DFT results

HSE06 gives Co2PdPt9 (P4/mmm) a calculated band gap of 0.00 eV.
r2SCAN gives Al5Ir2La (Immm) a width of hyperbolic range of 0.00 eV and a mean interband ε2 from 800 to 2500 nm of 32.